4H-SiC (P63mc), Cl on C's site next to Sc on Si's site, 4H polytype, charge +2, on the C site with 4 Si at 1.89 Å and the Si site with 4 C at 1.88 to 1.89 Å
functional: DFT (r2SCAN)
remark: such values missed their lab check
initial-state C 1s binding-energy shift from the perfect crystal (mean over 3 atoms 2.4 Å from the defect's centre): -0.26 eV
initial-state Si 2p binding-energy shift from the perfect crystal (mean over 3 atoms 3.0 Å from the defect's centre): 1.70 eV
initial-state C 1s binding-energy shift from the perfect crystal (mean over 4 atoms 3.4 Å from the defect's centre): 1.02 eV
initial-state C 1s binding-energy shift from the perfect crystal (one atom 3.6 Å from the defect's centre): 1.38 eV
initial-state Si 2p binding-energy shift from the perfect crystal (mean over 3 atoms 3.6 Å from the defect's centre): 0.54 eV
initial-state C 1s binding-energy shift from the perfect crystal (mean over 3 atoms 4.3 Å from the defect's centre): 1.09 eV